LC-ωPBE-D3(BJ)/SMD//B3LYP-D4 with no outer waters run on the aqueous equilibrium [TiF(H2O)5]³⁺ + F⁻ ⇌ [TiF2(H2O)4]²⁺ + H2O (remark: the same calculation in ωB97M-V/SMD missed its lab check; the method's mean absolute error on like measurements is 8.8 log units) finished: binding constant expressed as log10 K at 25 °C = 34.9
HISS run on near-interface oxygen vacancy in a-Al2O3/a-In3GaZn2O8, 5.4 Å from interface 1 in a-In3GaZn2O8, coordinated by 3 In and 1 Zn, EF at the a-In3GaZn2O8 VBM, chemical potential referenced to O2 molecules (remark: one site in one model; not converged with the cell's size; not checked against measurements) finished: formation energy of the defect with charge q = 0 = 3.85 eV
harmonic transition-state theory on rev-vdW-DF2 run on MoO2(NH2)Br* dissociation to MoO2(NH2)* and Br* on the Mo/N termination of β-Mo2N(001) (remark: this method missed its lab check on barriers) finished: log10 kf(200 °C) in s⁻¹ = 10.1, log10 kf(300 °C) in s⁻¹ = 10.6, log10 kf(400 °C) in s⁻¹ = 10.9, log10 of the site-normalized backward rate constant in s⁻¹ at unit coverages, 300 °C = 11.5
r²SCAN on HSE06 geometries run on 4H-SiC, V_Si-C_Si complex, 4H polytype, charge -1, spin 3/2, on the hexagonal site of Si and the quasi-cubic site of Si, about Cs symmetry, nucleus: C with 3 Si at 1.82 to 1.84 Å, 3.41 Å from the atom with the most spin, mean of 2 alike finished: Voronoi spin population of the atom = 0.566 electrons
HSE06 on r²SCAN+rVV10 geometries run on m-phase Hf0.5Zr0.5O2 (P21/c), W dopant at 6.25% of cation sites, compensating cation vacancies at 3.12% of cation sites, fully relaxed, single Zr15Hf14W2O64 SQS (remark: not checked against measurements) finished: highest occupied electronic level measured from that of the polar Pca2_1 structure, with energies lined up at the anions = -0.08 eV, ΔEC relative to the polar Pca21 phase (aligned at the anions) = -0.08 eV
a mean-field microkinetic model on r²SCAN+rVV10//rev-vdW-DF2 (worse than guessing on published processes) run on thermal ALD of Ir on Ir(111) from Ir(acac)(CO)2, then N2O, doses: 10 Pa for 2 s then 100 Pa for 10 s, with 5 s purges, acac: acetylacetonate (remark: this model missed its lab check; the model has no sink for the precursor's carbon, so any that stays limits growth; no sign that the precursor is stable) finished: maximum deposition temperature within the ALD window, scanned from 50 to 400 °C = 350 °C
r²SCAN with HSE06 band edges run on diamond cubic Si [Fd-3m], Ba_Si, μi = μi(pure element) for every species (remark: not converged with the cell's size; not checked against measurements) finished: energy of defect formation with the Fermi level at the gap centre = 3.54 eV, favoured charge state with the Fermi energy at the middle of the band gap = 0.00 e
rev-vdW-DF2 with spin-orbit coupling run on a 4-layer stack of H-MoTe2 in AbA CaC AbA BaB stacking, sites lettered from the bottom, anions in capitals (remark: not checked against measurements) finished: contribution of layer 1 from the bottom to the conduction band minimum = 13 %, contribution of layer 2 from the bottom to the conduction band minimum = 41 %, contribution of layer 3 from the bottom to the conduction band minimum = 32 %, contribution of layer 4 from the bottom to the conduction band minimum = 14 %
r²SCAN-D4//ωB97X-D3(BJ) run on ionizing electron–Ru(CO)4 collision in the gas phase that yields the Ru(CO)3 cation, a neutral CO fragment and 2 free electrons (remark: not checked against measurements) finished: thermodynamic threshold energy at 0 K = 9.58 eV
r²SCAN on r²SCAN+rVV10 geometries run on 2H-WSe2 (P63/mmc) substitutionally doped with niobium to 3.2×10²⁰ cm⁻³ (2% of the tungsten sites), layered bulk, periodic dopants (q = 0), undoped r2SCAN+rVV10 cell, w/o SOC (remark: not checked against measurements; the sampled k-points may miss some valleys) finished: EV − EF = 0.179 eV, distance of the Fermi level below the bottom of the conduction band = 1.293 eV
r²SCAN+rVV10 run on pseudomorphic Pt on Ta(100), 2 monolayers finished: vacuum level relative to the Fermi level = 5.01 eV, d_min(first layer–Ta_sub) = 2.63 Å, first-layer Bader charge per atom = -0.91 e, top-layer spin magnetic moment per atom (Hirshfeld, absolute value) = 0.00 Bohr magnetons, d-band center (εd) of the topmost layer relative to EF = -1.87 eV
r²SCAN-D4//ωB97X-D3(BJ) run on the gas-phase dissociative ionization e⁻ + B(CH2Ph)Cl2 → B(CH2Ph)Cl⁺ (rearranged) + Cl + 2 e⁻ (remark: not checked against measurements) finished: thermodynamic threshold energy at 0 K = 11.32 eV
optB88-vdW//rev-vdW-DF2 run on the reaction cyclo[C(C(CH)(CH3))CHCHC(CH3)CHCH]* → cyclo[C(C(CH)(CH3))CHCHC(CH2)CHCH]* + H* on Ru(10-11) (remark: not checked against measurements) finished: ΔrE for separately adsorbed species = -0.38 eV
r²SCAN run on Cu [Fm-3m], in uniaxial strain normal to (111), lateral lattice held finished: separation of the neighboring copper atoms pulled apart most under tensile loading to 0% strain = 2.527 Å, separation of the neighboring copper atoms pulled apart most under tensile loading to 1.2% strain = 2.547 Å, separation of the neighboring copper atoms pulled apart most under tensile loading to 3% strain = 2.577 Å, separation of the neighboring copper atoms pulled apart most under tensile loading to 6% strain = 2.629 Å, separation of the neighboring copper atoms pulled apart most under tensile loading to 9% strain = 2.680 Å, separation of the neighboring copper atoms pulled apart most under tensile loading to 12% strain = 2.733 Å
transition-state theory on HSE06-D3(BJ)//r²SCAN+rVV10 run on amorphous HfO2 with 6.7×10¹⁴ OH/cm², reaction O-H* + HfCp(NMe2)3 → O-Hf(C5H5)(NMe2)2* + HNMe2 (HfCp(NMe2)3 = (cyclopentadienyl)tris(dimethylamido)hafnium) at a full inhibitor layer of 3-hexyne (bound by hexyne + H* → C6H11*; 2.5 per nm²), less one molecule per cell,, surface cell area 1.19 nm², p = 10 Pa (remark: not checked against measurements; a spectator ligand has slipped on or left its metal; one patch of a glass that a learned potential made; with estimated vibrations) finished: log10 of the rate constant of the reverse reaction in s⁻¹ at 250 °C = 12.7
ωB97M-V//ωB97X-D3(BJ) run on gas-phase dissociation Mg(NEt2)(OH)⁻ → Mg(NEt2)⁻ + OH (remark: not checked against measurements) finished: reaction energy for dissociation at 0 K = 3.81 eV